Computed values

| compound | theory | remark | result |
|---|---|---|---|
| hydrogen atom replacing selenium in a free-standing 2H-WSe2 monolayer | rev-vdW-DF2 | - | q at EF = E_VBM + Eg/2 0.00 e |
| rhodium atom replacing molybdenum in a free-standing 2H-MoS2 monolayer | dielectric-dependent range-separated hybrid r²SCAN | - | q at EF = E_VBM + Eg/2 0.00 e; upper end of the range of stable charges 2 e; minimum stable defect charge q_min -1 e |
| I on Te's site in free-standing monolayer 2H-MoTe2 | dielectric-dependent range-separated hybrid r²SCAN | - | q at EF = E_VBM + Eg/2 1 e; upper end of the range of stable charges 1 e; minimum stable defect charge q_min -1 e |
| substitutional defect As_Se in an unsupported 1T-ZrSe2 sheet one monolayer thick | HSE06 | - | q at EF = E_VBM + Eg/2 -1 e; upper end of the range of stable charges 1 e; minimum stable defect charge q_min -1 e |
| cross-layer V_Se–Mo_Se complex in freestanding single-layer 2H-MoSe2 | HSE06 | - | q at EF = E_VBM + Eg/2 0.00 e; upper end of the range of stable charges 1 e; minimum stable defect charge q_min -1 e |
| substitutional P on the S site in a freestanding puckered GeS monolayer | HSE06 | - | q at EF = E_VBM + Eg/2 -1 e; upper end of the range of stable charges 1 e; minimum stable defect charge q_min -1 e |
| intralayer H interstitial in free-standing monolayer 1T-PtSe2 | rev-vdW-DF2 | - | q at EF = E_VBM + Eg/2 0.00 e |
| vacancy of N in free-standing monolayer ZrNCl (β) | dielectric-dependent range-separated hybrid r²SCAN | a further charge may be stable | q at EF = E_VBM + Eg/2 1 e; upper end of the range of stable charges 2 e; minimum stable defect charge q_min 0.00 e |
| single S-for-W substitution in a freestanding 2H-WS2 monolayer strained in plane to εxx = εyy = +4% | dielectric-dependent range-separated hybrid r²SCAN | a charge is only barely stable | q at EF = E_VBM + Eg/2 0.00 e; upper end of the range of stable charges 1 e; minimum stable defect charge q_min -1 e |
| Sn vacancy in free-standing puckered monolayer SnS | r²SCAN+rVV10 | - | q at EF = E_VBM + Eg/2 -2 e |
| substitutional defect Cd_Sn in an unsupported 1T-SnSe2 sheet one monolayer thick | dielectric-dependent range-separated hybrid r²SCAN | a charge is only barely stable | q at EF = E_VBM + Eg/2 0.00 e; upper end of the range of stable charges 2 e; minimum stable defect charge q_min -2 e |
| substitutional defect S_Hf in an unsupported 1T-HfS2 sheet one monolayer thick | dielectric-dependent range-separated hybrid r²SCAN | a charge is only barely stable | q at EF = E_VBM + Eg/2 0.00 e; upper end of the range of stable charges 2 e; minimum stable defect charge q_min -2 e |
| P on the Se sublattice in 2D Janus MoSSe (2H, free-standing monolayer) | dielectric-dependent range-separated hybrid r²SCAN | - | q at EF = E_VBM + Eg/2 -1 e; upper end of the range of stable charges 0.00 e; minimum stable defect charge q_min -1 e |
| one Ti adatom on unsupported pentagonal single-layer PdS2 | HSE06 | - | q at EF = E_VBM + Eg/2 0.00 e; upper end of the range of stable charges 0.00 e; minimum stable defect charge q_min -1 e |
| free-standing InSe monolayer with an In adatom | rev-vdW-DF2 | - | q at EF = E_VBM + Eg/2 1 e |
| I_N defect in a freestanding h-BN monolayer | rev-vdW-DF2 | a further charge may be stable | q at EF = E_VBM + Eg/2 0.00 e |
| substitutional defect I_S in an unsupported 1T-SnS2 sheet one monolayer thick | HSE06 | - | q at EF = E_VBM + Eg/2 1 e; upper end of the range of stable charges 1 e; minimum stable defect charge q_min 0.00 e |
| Si_Ga point defect in suspended monolayer GaS | r²SCAN+rVV10 | - | q at EF = E_VBM + Eg/2 1 e |
| a vacancy of Zr in free-standing monolayer 1T-ZrS2 | HSE06 | - | q at EF = E_VBM + Eg/2 0.00 e; upper end of the range of stable charges 2 e; minimum stable defect charge q_min -2 e |
| Te_Se point defect in suspended monolayer GaSe | rev-vdW-DF2 | - | q at EF = E_VBM + Eg/2 0.00 e |
| substitutional defect F_S in an unsupported 1T-PtS2 sheet one monolayer thick | dielectric-dependent range-separated hybrid r²SCAN | - | q at EF = E_VBM + Eg/2 0.00 e; upper end of the range of stable charges 1 e; minimum stable defect charge q_min -1 e |
| F on the Se sublattice in 2D Janus WSSe (2H, free-standing monolayer) | HSE06 | - | q at EF = E_VBM + Eg/2 0.00 e; upper end of the range of stable charges 1 e; minimum stable defect charge q_min -1 e |
| Nb_Mo point defect in suspended monolayer MoSi2N4 | rev-vdW-DF2 | - | q at EF = E_VBM + Eg/2 -1 e |
| O_Te point defect in suspended monolayer GaTe | rev-vdW-DF2 | - | q at EF = E_VBM + Eg/2 0.00 e |